With HSE06 ΔSCF on r2SCAN geometries, we obtain for a Zn atom (neighbours O at 1.92, 1.96 and 1.98 Å; H at 1.62 Å; nearest metal Zn at 2.74 Å; 1.62 Å from the defect) at interstitial H (charge -1; as H on metal; nearest metals Zn at 1.6 Å, Zn at 1.7 Å, Ga at 3.7 Å, In at 3.8 Å and Zn at 3.9 Å) in amorphous InGaZnO4 of low density (4.75 g/cm³) (remark: not checked against measurements; a learned potential made the glass; usually not the lowest form at this charge; includes a lasting rearrangement of the glass; without the cell's charged background, about 0.2 eV higher per unit of positive charge) a zinc 2p core-level binding energy minus its mean value in the film without defects of -0.26 eV.